{"compound": "monoclinic ordered GaAs0.25Sb0.75", "space_group": "#8", "system": "neutral Ga vacancy (site 1 of 6), 32-atom cell", "method": "PBEsol", "theoretical energy gap between occupied and unoccupied states [eV]": 0.000}
{"compound": "monoclinic PtPdSi2", "space_group": "#11", "system": "Al substitutional on Si (site 1 of 2), under -2% of biaxial strain in the (100) plane (on the ordered crystal's own axes), 12.5% Al", "method": "PBEsol", "a [angstrom]": 5.672, "cell length b [angstrom]": 3.480, "c-axis lattice parameter [angstrom]": 5.864, "average bond length at the dopant site (8 nearest neighbors) [angstrom]": 2.605, "volume change per atom [%]": 0.049}
{"compound": "monoclinic RhPt2Cu8", "space_group": "#12", "method": "MACE-MPA-0 (machine-learned potential)", "min. optical phonon freq. at Γ (imag. as negative) [cm-1]": 85.21}
{"compound": "tetragonal Hf5AlPb2", "space_group": "#140", "method": "PET-MAD-S 1.6 (machine-learned potential)", "G_VRH [GPa]": 53.99, "Young's modulus E in the Hill approximation [GPa]": 137.6, "elastic stiffness coefficient c11 [GPa]": 194.7, "elastic stiffness coefficient c12 [GPa]": 77.30, "elastic stiffness coefficient c13 [GPa]": 54.09, "elastic stiffness coefficient c33 [GPa]": 161.7}